We ran DFT (PBE) on monoclinic Ti₂VCN₂ (C2/m) and found that its calculated electronic band gap is 0.00 eV. When zinc-blende SnC (F-43m) is calculated with GW (G0W0@PBE), the calculated electronic band gap is 1.28 eV.